Task: estimate the HSE06 with spin-orbit coupling where it matters, over all directions result for cubic IrSbTe [P2₁3].
Answer: me* 0.75 m₀